First-principles data

Task: estimate the hybrid DFT (HSE06) result for a platinum interstitial (Pt_{i}) in tetragonal O3PbTi (P4mm) (remark: this charge state isn't settled).
Answer: distance between Pt and its nearest neighbor O in the +4 charge state 2.01 Å and distance between Pt and its nearest neighbor O in the +2 charge state 2.00 Å

Task: estimate the hybrid DFT (HSE06) result for substitutional gallium on the aluminum site neighboring substitutional nitrogen on the oxygen site (GaAl–NO) in sapphire (Al2O3) (charge 0, spin 1/2, about C1 symmetry, nucleus: O with 4 Al at 1.87 to 2.02 Å, 2.66 Å from the atom with the most spin).
Answer: ¹⁷O HFC principal value A_ii (lowest in magnitude) -8.00 MHz, ¹⁷O HFC principal value A_ii (second largest in magnitude) -8.02 MHz, ¹⁷O HFC principal value A_ii (greatest in magnitude) -30.4 MHz and core contribution to the ¹⁷O Fermi contact term 5.81 MHz

Task: estimate the HSE06-D3(BJ)//r2SCAN+rVV10 result for the reaction H(g) + SiH3* → SiH2* + H2(g) (abstraction by a radical) at a surface C atom on diamond (111) face with all other surface sites capped by H atoms (H bonded to a neighbouring C, A = 0.88 nm² per cell) (remark: r2SCAN+rVV10 missed its lab check on barriers).
Answer: forward reaction barrier from the adsorbed state -0.02 eV, relative energy of the transition state (zero = separated reactants) -0.01 eV, ΔE‡_rev (adsorbed products) 0.75 eV and maximum uphill energy along the full pathway through desorption, from any state to any later one 0.06 eV

Task: estimate the r2SCAN+rVV10 result for a single Ru adatom on monolayer h-BN under 1.5% of biaxial tension (remark: this method missed its lab check on metal adatoms).
Answer: adsorption energy relative to the free atom (negative = bound) -1.026 eV

Q: What does ωB97M-V/SMD//B3LYP-D4 give for Ti-O bond breaking by aqueous H2O2 in the TiF3-OSi(OH)3 cluster model of Ti silicate without splitting the etchant's O-O bond (3 extra explicit H2O, [etchant] = 1 M, incoming ligand coordinates to the metal first) (remark: this method missed its lab check; in ωB97M-V/SMD it lies below a neighboring minimum, so is no barrier from that side; includes the metal's uptake of water; the metal may hold too few waters; forms with a further bridge, which can be much lower, were left out)?
A: The relative Gibbs energy of TS2 (hydrogen transfer, 25 °C, separated reactants as zero) is -7.2 kJ/mol, the ΔG‡ for H transfer via TS3 measured from the separated reactants at 25 °C is -14.7 kJ/mol and the Gibbs free energy of the fourth transition state (H transfer) relative to the separated reactants at 25 °C is -18.2 kJ/mol.

Task: estimate the HSE06 on r2SCAN geometries result for an O atom (bonded to 3 In and 1 Zn; 3.09 Å from the defect) at an O vacancy (charge +2; the missing O was bonded to 3 In; nearest metals In at 2.4 Å, In at 2.5 Å, Zn at 2.8 Å, In at 3.2 Å and In at 3.4 Å) in amorphous In-Zn oxide (In:Zn = 2:1) (remark: such values missed their lab check; a learned potential made the glass).
Answer: ¹⁷O quadrupole coupling constant (C_Q) -3.23 MHz

Task: estimate the transition-state theory on RPBE//r2SCAN+rVV10 result for the reaction O-Ta(NMe2)4* + NH2 → O-Ta(NMe2)3(NMeCH2)* + NH3 (hydrogen abstraction by a radical; following O-H* + Ta(NMe2)5 → O-Ta(NMe2)4* + HNMe2; the grafted Ta is bonded to one O of the surface) on SiO2(101) (α-cristobalite, 4.9 single silanols/nm²) (simulation box cross-sectional area: 1.63 nm2) (remark: not checked against measurements; depends by tenths of an eV on whether the radical is hydrogen-bonded; depends on whether the radical takes a hydrogen bond).
Answer: log10(r/s⁻¹) per free site from the gas at 1 Torr and 100 °C 4.0, log10(r/s⁻¹) per free site from the gas at 1 Torr and 200 °C 3.9, log10(r/s⁻¹) per free site from the gas at 1 Torr and 300 °C 3.9 and log10(r/s⁻¹) per free site from the gas at 1 Torr and 400 °C 3.9

Task: estimate the HSE06-D3(BJ)//r2SCAN+rVV10 result for the etch step (*N)2SiF2 + H2O(g) → (*N)SiF2(OH) + *NH (H2O breaking the Si-N back bond; once the site has reacted with 1 HF; the site also has a dative bond to *NH2) on F/NH-terminated β-Si3N4(0001) (6.0 F/nm², 6.0 NH/nm²) (simulation box with 1.50 nm² in-plane area) (remark: one edge is a state of the slab's back; other bonds change too).
Answer: calculated post-reaction thin-slab bandgap (products adsorbed, surface states included) 5.03 eV

Task: estimate the DFT-PBEsol result for S at the Σ5 (210)[001] symmetric tilt grain boundary in bcc W (one solute atom per 0.90 nm²) (remark: only its sign in r2SCAN was checked against measurements).
Answer: change in ideal work of separation per segregant atom, Rice-Wang thermodynamic model, segregant at its most favourable site on either fracture surface (negative if embrittling) -2.46 eV

Q: What does r2SCAN-D4//rev-vdW-DF2 give for solid Os(tmeda)(acac)2 (molecular crystal, space group P-1, 2 formula units per primitive cell, hypothetical packing copied from the Ru analogue) (remark: the same calculation in rev-vdW-DF2 missed its lab check on differences between like compounds)?
A: The sublimation energy at 0 K without ZPE is 124.6 kJ/mol, the heat of sublimation at 298 K (approximated as static energy − 2RT) is 119.6 kJ/mol and the ΔE_disp (D4 part of the static sublimation energy) is 82.6 kJ/mol.

Q: What does r2SCAN with HSE06 band edges give for substitutional erbium on the scandium site (ErSc) in bixbyite O3Sc2 (on the 24d site with 6 O neighbours at a mean 2.12 Å, with chemical potentials relative to the elements of 0 eV for Er and 0 eV for Sc) (remark: the guest's 4f shell is frozen; not checked against measurements)?
A: The formation energy in the 0 charge state with the Fermi level at the valence band maximum is 0.38 eV and the midgap formation energy is 0.38 eV.

Q: What does transition-state theory on r2SCAN+rVV10 give for one Cu adatom at the A step of Ag(111), the step with a square microfacet (remark: this method missed its lab check on barriers)?
A: The adatom jump rate per path on the terrace at 25 °C is 8e+10 s⁻¹.

Task: estimate the DFT (r2SCAN) result for an O atom (bonded to 2 In and 1 Ga; 3.61 Å from the defect) at interstitial H (charge -1; as H on metal; nearest metals In at 1.9 Å, In at 2.0 Å, In at 2.3 Å, Ga at 3.2 Å and In at 3.3 Å) in amorphous indium-gallium oxide (2:1 In:Ga) (remark: such values missed their lab check; a learned potential made the glass; usually not the lowest form at this charge).
Answer: ¹⁷O quadrupole coupling constant (C_Q) 5.28 MHz and quadrupole asymmetry parameter η 0.17

Q: What does r2SCAN+rVV10 give for substitutional scandium on the magnesium site (ScMg) in CdMg3Te4 (P-43m) (chemically ordered alloy)?
A: The distance between Sc and its nearest neighbor Te in the 0 charge state is 2.87 Å and the scandium displacement from the lattice site in the 0 charge state is 0.00 Å.

Q: What does ωB97M-V/SMD//B3LYP-D4 give for the aqueous cleavage of the Hf-O bond of Hf(OH)3-OHf(OH)3 (a cluster model of HfO2) by F⁻ (2 further explicit waters, etchant at 1 mol/L, a path on which the metal first binds the new group) (remark: this method missed its lab check; includes the metal's uptake of water; the metal may hold too few waters; forms with a further bridge, which can be much lower, were left out)?
A: The ΔG of the product complex vs. separated reactants (25 °C) is -65.4 kJ/mol.

Q: What does DFT (r2SCAN) give for a carbon interstitial (C_{i}) in MoP (P-6m2) (energetically preferred site, C with 3 Mo and 6 P neighbors)?
A: The QTAIM atomic charge q(C) is -0.88 e and the volume of the C atom's Bader basin is 8.4 Å^3.